Calculations on the formation of [Pt(C2H8N2)(OH)4] from [Pt(OH)4(H2O)2] and C2H8N2 in aqueous solution with release of 2 H2O (ligand, in any protonation state: ethylenediamine) with DLPNO-CCSD(T)/CBS//B3LYP-D4 plus ωB97M-V/SMD solvation with no outer waters (remark: not checked against measurements, and ωB97M-V/SMD's mean absolute error on binding constants is 9.3 log units) yield a base-10 logarithm of the equilibrium constant at 25 °C of 32.2.